PBEsol run on non-crystalline Ru₄₈Ta₁₂C₄₀, melt-and-quench method (remark: some light atoms bonded to each other; a learned potential made the glass) finished: density = 10.9 g/cm³
PBEsol run on Ru (#194), randomly distributed substitutional Mg on Ru sites, 6.2 defects per 100 lattice sites finished: density = 11.9 g/cm³, volume change from the perfect crystal with as many sites (uncertain by 0.5 points or more) = 1.2 %
rev-vdW-DF2 run on solid FePb2(hfac)6, ordered model of a disordered molecular crystal, space group P-1, Z = 1 (primitive cell) finished: density = 2.530 g/cm³, lowest optical phonon wavenumber at Γ = 20 cm-1
r2SCAN+rVV10 run on P42/nmc tetragonal Hf₀.₅Zr₀.₅O₂ containing 3.12% calcium and 3.12% tungsten on the metal sites, unstressed, disorder represented by a single Hf₁₅Zr₁₅CaWO₆₄ quasirandom cell finished: density = 8.215 g/cm³, effective polar phonon frequency = 190 cm-1
rev-vdW-DF2 run on solid Gd(C5HMe4)3 (C5HMe4 has SMILES Cc1c(C)c(C)[cH-]c1C), molecular crystal, space group R-3, 2 formula units per primitive cell, hypothetical packing copied from the Y analogue finished: density = 1.532 g/cm³, lattice constant a = 15.411 Å, lattice constant c = 16.471 Å, lowest optical phonon wavenumber at Γ = 33 cm-1
PBEsol run on intermetallic Al₂Ti (#65), randomly distributed substitutional Ti on Al sites, defect site fraction 6.2/100 overall, 9% on Al sites, spin-polarized with FM initial guess (remark: relaxed without spin) finished: density = 3.72 g/cm³, volume change from the perfect crystal with as many sites (uncertain by 0.5 points or more) = 1.2 %
r2SCAN+rVV10 run on monoclinic (P21/c) HfO2 with Ho on 12.5% of the cation sites and compensating vacancies on 3.12% of the O sites, stress-free, one quasi-random Hf28Ho4O62 cell finished: density = 9.872 g/cm³, effective polar phonon frequency = 335 cm-1
r2SCAN+rVV10 run on tetragonal P42/nmc ZrO₂ with Sc substituting 12.5% of the cation sites and charge-compensating vacancies on 3.12% of the O sites, coherent with the (001) plane of the polar phase at -2% biaxial strain, in its own most stable orientation, one SQS supercell (Zr₂₈Sc₄O₆₂) finished: density = 5.879 g/cm³, effective polar phonon frequency = 247 cm-1
PBEsol run on Mo₃Si (molybdenum silicide) (#223), randomly located oxygen interstitial defects (O_i), 6.2 defects per 100 lattice sites (remark: the interstitials may not be on their most stable site; not fully relaxed) finished: density = 8.95 g/cm³, volume change from the perfect crystal with as many sites (uncertain by 0.5 points or more) = 4.0 %
rev-vdW-DF2 run on solid Cr(tBu-amd)2(C5H7N2) (C5H7N2 has SMILES Cc1cc(C)[n-]n1), crystalline molecular solid, P21/c symmetry, primitive-cell Z = 4 finished: density = 1.160 g/cm³, lattice constant along the unique axis = 16.351 Å
rev-vdW-DF2 run on solid Y(C12H19N2)3 (C12H19N2 has SMILES CC(C)N=C(C#CC1CC1)[N-]C(C)C), molecular crystal, space group P-1, 2 formula units per primitive cell, hypothetical packing copied from the Ho analogue, an ordered model of a disordered crystal finished: density = 1.192 g/cm³
PBEsol run on Ir (#225), randomly distributed substitutional Zn on Ir sites, 12.0 defects per 100 lattice sites finished: density = 21.0 g/cm³, volume change from the perfect crystal with as many sites (uncertain by 0.5 points or more) = -0.6 %